First-principles data

Q: What does r2SCAN meta-GGA give for S replacing P (S_P) (next to 3 Al and 1 In) in trigonal ordered In0.25Al0.75P0.25As0.75 (space group P3m1) (1/6 substitution)?
A: The lattice parameter a is 4.056 Å, the cell length c is 26.60 Å, the mean dopant–neighbour distance over the 4 closest atoms is 2.547 Å and the relative change in volume per atom is 0.519 %.

Task: estimate the r2SCAN meta-GGA result for Au replacing Mg (Au_Mg) in tetragonal MgC2 (space group P4_2/mnm) (6.25% Au doping).
Answer: lattice parameter a 3.932 Å, cell length c 4.963 Å, mean dopant–neighbour distance over the 2 closest atoms 2.039 Å and relative change in volume per atom 0.390 %